Calculated properties

Formula	Case	Method	Remark	Result
outward hopping of O atoms at the TiSi(210) surface with Si/Ti termination	axes b < c < a, 1.0 O atoms/nm², from its most stable site up to 2.15 Å deep to that on the surface	rev-vdW-DF2	not checked against measurements; a host atom moved far off its site	overall barrier (without zero-point energy) 0.66 eV; zero-point correction to the barrier 0 eV; rate prefactor (300 °C) 5e+12 s⁻¹
a-HfO₂ with 6.7 OH/nm²	etch step *Hf + *OH + HF(g) + HF(g) → *Hf-F + HF(g) + H2O(g) (HF turning OH into H2O, with a second HF as the proton's relay), 1.19 nm^2 surface supercell	HSE06-D3(BJ)//r2SCAN+rVV10	not checked against measurements; a better way to the gas may need less; no saddle was found; one patch of a glass that a learned potential made; the barrier from the intact adsorbed state is unknown	overall barrier (largest rise from any state to a later one, desorption included) 1.87 eV
LaCl₃(101̄0) slab	ligand transfer Cl* + Sn(acac)2 → acac* + SnCl(acac), which hands acac to a top La atom (originally bonded to 8 Cl), 1.96 nm^2 surface supercell	RPBE//r2SCAN+rVV10	r2SCAN+rVV10 missed its lab check on barriers; a more strongly bound state lies off this path	overall barrier (largest rise from any state to a later one, desorption included) 0.61 eV
N in-diffusion at Mo(321) (stepped surface)	3 N adatoms per cell (5.4 per nm²), the least tightly bound one going from its lowest-energy absorbed state up to 2.15 Å deep to the lowest-energy one 2.15–4.3 Å deep, the rest staying on the surface	BEEF-vdW on rescaled rev-vdW-DF2 geometries	not checked against measurements	overall barrier (without zero-point energy) 1.57 eV